Compound, Case, Functional, Remark, Thermochemical threshold energy at 0 K [eV]
gas-phase dissociative ionization e⁻ + TaMe3 → TaMe2⁺ + CH3 + 2 e⁻, -, B2GP-PLYP-D3(BJ)//ωB97X-D3(BJ), not checked against measurements; a ground state's spin is unsure, 9.64
gas-phase ion-pair formation e⁻ + AuMe(CNMe) → AuMe⁺ + CNMe⁻ (as loosely held pieces) + e⁻, CNMe: methyl isocyanide, B2GP-PLYP-D3(BJ)//ωB97X-D3(BJ), not checked against measurements, 11.53
gas-phase ion-pair formation e⁻ + AlH2(OMe) → AlH2⁺ + OCH3⁻ + e⁻, -, ωB97M-V//ωB97X-D3(BJ), not checked against measurements, 10.46
the gas-phase ion-pair formation e⁻ + GaH(NMe3) → GaH⁻ + NMe3⁺ + e⁻, -, PBE0-D3(BJ)//ωB97X-D3(BJ), not checked against measurements, 7.97